With r²SCAN ΔSCF on r²SCAN+rVV10 geometries, we obtain for an F atom (in ClF2; bonded to Cl; F-Cl 1.65 Å) of reacted ClF3 (split into ClF2 (on O) and F (on Hf)) on monoclinic HfO2(001) after fluorination, with 7.6 F atoms/nm² in bridge sites (coverage 0.95 per nm²) (remark: its lab check passed, but had no case like this; one of several forms of this termination; the surface is metastable, as it has a lower form; other products may be lower; less sure, as electrons probably drifted into a level that the hole pulls down) a core-level F 1s binding energy (from the vacuum level of the adsorbate-free surface, calibrated to one measured line) of 692.57 eV.